Computed values

At the phonons alone in PBEsol, with the spins held in order, at 300 K level, FeAu4 [I4/m] shows an electron mean free path due to electron-phonon scattering at 300 K of 10.0 nm and a phonon contribution to the electrical resistivity at 300 K of 22.15 uOhm cm.
According to phonons alone in PBEsol, with the spins held in order, at 300 K, Mn$_2$CoSn$_3$ [Cmmm] (remark: relaxed again to a volume 9% smaller than its try's) has an electron mean free path due to electron-phonon scattering at 300 K of 14.4 nm and a phonon contribution to the electrical resistivity at 300 K of 15.52 uOhm cm.
According to phonons alone in PBEsol, with the spins held in order, at 300 K, Fe6AlB2 [Immm] has an electron mean free path due to electron-phonon scattering at 300 K of 5.3 nm and a phonon contribution to the electrical resistivity at 300 K of 59.52 uOhm cm.
At the phonons alone in PBEsol, with the spins held in order, at 300 K level, Co$_5$Ru [Amm2] shows an electron mean free path due to electron-phonon scattering at 300 K of 4.6 nm and a phonon contribution to the electrical resistivity at 300 K of 19.47 uOhm cm.
According to phonons alone in PBEsol, with the spins held in order, at 300 K, C15 ZrFe$_2$ [Fd$\bar{3}$m] has an electron mean free path due to electron-phonon scattering at 300 K of 5.8 nm and a phonon contribution to the electrical resistivity at 300 K of 25.85 uOhm cm.
At the phonons alone in PBEsol, with the spins held in order, at 300 K level, Fe$_4$AlGe [C2/m] shows an electron mean free path due to electron-phonon scattering at 300 K of 12.0 nm and a phonon contribution to the electrical resistivity at 300 K of 11.10 uOhm cm.
According to phonons alone in PBEsol, with the spins held in order, at 300 K, D03 FeCo$_3$ has an electron mean free path due to electron-phonon scattering at 300 K of 39.1 nm and a phonon contribution to the electrical resistivity at 300 K of 3.66 uOhm cm.
According to phonons alone in PBEsol, with the spins held in order, at 300 K, Fe$_2$Pt$_5$ [C2/c] has an electron mean free path due to electron-phonon scattering at 300 K of 13.4 nm and a phonon contribution to the electrical resistivity at 300 K of 22.15 uOhm cm.
According to phonons alone in PBEsol, with the spins held in order, at 300 K, GdZn2 [Fd-3m] has an electron mean free path due to electron-phonon scattering at 300 K of 4.0 nm and a phonon contribution to the electrical resistivity at 300 K of 52.32 uOhm cm.
According to phonons alone in PBEsol, with the spins held in order, at 300 K, CoPd$_5$ [Cmmm] has an electron mean free path due to electron-phonon scattering at 300 K of 35.8 nm and a phonon contribution to the electrical resistivity at 300 K of 5.00 uOhm cm.
At the phonons alone in PBEsol, with the spins held in order, at 300 K level, Fe$_3$Ni$_4$H [I4/mmm] shows an electron mean free path due to electron-phonon scattering at 300 K of 43.13 nm and a phonon contribution to the electrical resistivity at 300 K of 3.81 uOhm cm.
According to phonons alone in PBEsol, with the spins held in order, at 300 K, CoBe$_8$ [I4/mmm] has an electron mean free path due to electron-phonon scattering at 300 K of 13.0 nm and a phonon contribution to the electrical resistivity at 300 K of 13.01 uOhm cm.
At the phonons alone in PBEsol, with the spins held in order, at 300 K level, FeIr$_3$ [Pm$\bar{3}$m] shows an electron mean free path due to electron-phonon scattering at 300 K of 3.8 nm and a phonon contribution to the electrical resistivity at 300 K of 20.17 uOhm cm.
According to phonons alone in PBEsol, with the spins held in order, at 300 K, MnNiAl$_2$ [P4/mmm] has an electron mean free path due to electron-phonon scattering at 300 K of 20.0 nm and a phonon contribution to the electrical resistivity at 300 K of 8.72 uOhm cm.
At the phonons alone in PBEsol, with the spins held in order, at 300 K level, MnSn$_2$ [I4/mcm] (remark: relaxed again to a volume 10% smaller than its try's) shows an electron mean free path due to electron-phonon scattering at 300 K of 4.4 nm and a phonon contribution to the electrical resistivity at 300 K of 57.45 uOhm cm.
According to phonons alone in PBEsol, with the spins held in order, at 300 K, CsCl-type MnNi has an electron mean free path due to electron-phonon scattering at 300 K of 61.3 nm and a phonon contribution to the electrical resistivity at 300 K of 3.24 uOhm cm.
At the phonons alone in PBEsol, with the spins held in order, at 300 K level, MnCoB$_3$ [Cmcm] shows an electron mean free path due to electron-phonon scattering at 300 K of 3.0 nm and a phonon contribution to the electrical resistivity at 300 K of 63.21 uOhm cm.
At the phonons alone in PBEsol, with the spins held in order, at 300 K level, Mn$_3$Ga$_2$Al [Cmmm] (remark: relaxed again to a c axis 7% shorter than its try's) shows an electron mean free path due to electron-phonon scattering at 300 K of 8.5 nm and a phonon contribution to the electrical resistivity at 300 K of 20.30 uOhm cm.
At the phonons alone in PBEsol, with the spins held in order, at 300 K level, hexagonal MnPtGa [P63/mmc] shows an electron mean free path due to electron-phonon scattering at 300 K of 10.0 nm and a phonon contribution to the electrical resistivity at 300 K of 13.40 uOhm cm.
According to phonons alone in PBEsol, with the spins held in order, at 300 K, Mn$_2$FeSn$_3$ [Cmmm] (remark: relaxed again to a volume 8% smaller than its try's) has an electron mean free path due to electron-phonon scattering at 300 K of 7.2 nm and a phonon contribution to the electrical resistivity at 300 K of 37.01 uOhm cm.
At the phonons alone in PBEsol, with the spins held in order, at 300 K level, Fe$_3$Sn$_4$ [C2/m] shows an electron mean free path due to electron-phonon scattering at 300 K of 3.3 nm and a phonon contribution to the electrical resistivity at 300 K of 68.56 uOhm cm.
At the phonons alone in PBEsol, with the spins held in order, at 300 K level, MnPd$_6$Sb [P4/mmm] shows an electron mean free path due to electron-phonon scattering at 300 K of 8.6 nm and a phonon contribution to the electrical resistivity at 300 K of 29.26 uOhm cm.
According to phonons alone in PBEsol, with the spins held in order, at 300 K, Fe$_6$Ga$_2$B [P$\bar{6}$2m] has an electron mean free path due to electron-phonon scattering at 300 K of 9.0 nm and a phonon contribution to the electrical resistivity at 300 K of 20.71 uOhm cm.
According to phonons alone in PBEsol, with the spins held in order, at 300 K, CoPt$_4$ [I4/mmm] has an electron mean free path due to electron-phonon scattering at 300 K of 8.1 nm and a phonon contribution to the electrical resistivity at 300 K of 11.72 uOhm cm.